Simulation summary

amorphous SiO2 with 4.1 OH per nm², band of the symmetric C-H stretch of CH3 bonded to Si (2 modes per cell) at the reacting site after the step O-H* + O-SiMe2(NMe2)* → (O)2SiMe2* + HNMe2 (earlier: SiMe2(NMe2)2 binds at O-H and loses NMe2 as HNMe2), 1.5 nm² cell by PBEsol (remark: such values missed their lab check in r2SCAN+rVV10; one small patch, and a learned potential made the glass; the product may have lower forms) -> harmonic vibrational frequency (intensity-weighted average) 2956 cm⁻¹